{"compound": "ordered In₀.₇₅Al₀.₂₅As", "space_group": "P4̄3m", "system": "Mo substitutional on In, chemically ordered alloy", "method": "DD-RSH-CAM", "spectral width of the emission at room temperature (h⁺ capture, initial q = 0) [eV]": 0.26}
{"compound": "c-silicon", "system": "diffusion of interstitial Mo, path: the lowest for long-range travel, charge 0", "method": "DFT-PBEsol", "remark": "a change of spin could lower the barrier; the same calculation in r2SCAN missed its lab check", "ΔV_m (> 0 if the migration barrier rises under compression) [Å3]": 14.9, "strain derivative of the migration barrier for biaxial strain in the (001) plane (tensile positive), minimum over orientations [meV/%]": -114, "highest slope of migration energy vs. tensile biaxial strain in the (001) plane among hop orientations [meV/%]": -88, "minimum strain derivative of the migration barrier over orientations, uniaxial stress along [110] (tensile strain positive) [meV/%]": -64, "max. dE_m/dε over orientations (uniaxial stress ∥ [110], tensile ε > 0) [meV/%]": -17}
{"compound": "O vacancy with added 2 H near the interface of SiO2 on the polar faces of 4H-SiC", "system": "a-SiO₂, 0.9 Å from interface 1 with the Si-terminated (0001) face of 4H-SiC", "method": "DFT-HSE06", "remark": "one site in one model", "net spin moment of the cell at charge 0 [μ_B]": 0.00}
{"compound": "pristine TiN(100)", "system": "reaction Ru(tmm)(CO)3 → Ru(tmm)(CO)2* + CO* (Ru(tmm)(CO)3 = tricarbonyl(trimethylenemethane)ruthenium) at a full inhibitor layer of HCOOH (bound by HCOOH → CHO2* + ½ H2; 5.6 per nm²), less one molecule per cell,, supercell area of 1.78 nm²", "method": "r²SCAN+rVV10", "remark": "not checked against measurements", "reaction energy with the products still adsorbed, referenced to the separated reactants [eV]": -0.01}
{"compound": "gas-phase dissociation Mo(SiMe3)F5 → MoF5 + SiMe3", "method": "PBE0-D3(BJ)//ωB97X-D3(BJ)", "remark": "not checked against measurements; the neutral has a lower form", "ΔE_diss(0 K) [eV]": 1.40}
{"compound": "gas-phase reaction ZrEt → Zr + Et", "method": "PBE0-D3(BJ)", "remark": "not checked against measurements; a ground state's spin is unsure; spin-orbit coupling is treated only roughly", "bond dissociation energy at 298 K (as an enthalpy) [kJ/mol]": 234.9, "reaction entropy at 298 K and 1 bar [J/(mol K)]": 122}
{"compound": "amorphous SiO₂ surface with an OH density of 4.1 nm⁻²", "system": "etch step (*O)2SiF2 + HF(g) + HF(g) → (*O)SiF3 + *OH + HF(g) (HF breaking the Si-O back bond, with a second HF as the proton's relay; once the site has reacted with 1 HF), site with one Si atom initially bonded to two F (1.57, 1.57 Å) and two O (1.61, 1.61 Å), 1.45 nm² surface cell", "method": "transition-state theory on RPBE//r²SCAN+rVV10", "remark": "r2SCAN+rVV10 missed its lab check on barriers; one patch of a glass that a learned potential made; one site of one small amorphous model; the surface is metastable, as it has a lower form", "log10 of the unimolecular rate constant in s⁻¹ at 25 °C, adsorbed state to transition state": -11.6, "log10 of the unimolecular rate constant in s⁻¹ at 250 °C, adsorbed state to transition state": -1.7, "log10 of the unimolecular rate constant in s⁻¹ at 600 °C, adsorbed state to transition state": 3.6}
{"compound": "amorphous Ga-Zn oxide (Ga:Zn = 2:1)", "system": "O vacancy (charge +1; the missing O was bonded to 2 Ga and 2 Zn; nearest metals Ga at 1.8 Å, Zn at 2.1 Å, Ga at 2.4 Å, Zn at 2.5 Å and Ga at 3.4 Å)", "method": "LAK on r²SCAN geometries", "remark": "not checked against measurements; a learned potential made the glass; this form is never the stable one in HSE06", "standard deviation of the complete electron paramagnetic resonance line shape from hyperfine coupling to indium, gallium and hydrogen nuclei [mT]": 127.0, "standard deviation of the full EPR spectrum due to In, Ga and H hyperfine splittings excluding the largest-contributing nucleus [mT]": 3.0, "unpaired-spin participation ratio relative to the cell size (about 170 atoms)": 0.026}
{"compound": "platinum (111) surface, bare before adsorption, with 30.0 × 10¹⁴ O atoms/cm² adsorbed", "system": "cell area 0.80 nm²", "method": "r²SCAN+rVV10", "remark": "a rebuilt layer, which a real surface needn't reach; r2SCAN+rVV10's magnetism here may be an artefact", "mean Bader charge of added O bonded to 3 Pt [e]": -0.79, "⟨d(O–Pt)⟩ for added O bonded to 3 Pt [Å]": 2.052}
{"compound": "gaseous MoCl(OEt)⁻", "system": "sextet, anion of: chloro(ethoxo)molybdenum", "method": "ωB97X-D3(BJ)", "Mo Hirshfeld charge [e]": 0.07, "Cl Hirshfeld charge [e]": -0.53, "Hirshfeld group charge q(OEt) [e]": -0.54, "Hirshfeld spin population ρ_spin(Mo)": 4.64, "Hirshfeld spin population ρ_spin(Cl)": 0.15, "sum of Hirshfeld atomic spin populations over the ethoxide ligand": 0.21}
{"compound": "zinc-blende indium arsenide", "system": "Y substitutional on In, neutral charge state", "method": "DFT-r2SCAN", "remark": "the host's gap nearly or wholly closes in this functional", "Y self-force constant (same in all directions) [eV/Å²]": 9.0}
{"compound": "amorphous Ga-Zn oxide (Ga:Zn = 1:1)", "system": "Ga atom (bonded to 5 O; 2.39 Å from the defect) at interstitial H (charge -1; as a hydroxyl; nearest metals Ga at 2.4 Å, Zn at 2.4 Å, Ga at 2.7 Å, Ga at 2.8 Å and Ga at 2.8 Å)", "method": "DFT-r2SCAN", "remark": "not checked against measurements; a learned potential made the glass; metals trap two of the electrons, and in HSE06 such forms are almost never as stable as charge +1; includes a lasting rearrangement of the glass; without the cell's charged background, about 0.2 eV higher per unit of positive charge; with the core hole its sign may differ", "initial-state chemical shift of the Ga 1s binding energy from its mean in the defect-free film [eV]": 0.25, "Ga 1s binding energy shift without final-state effects, relative to the same atom in the absence of the defect [eV]": -0.03}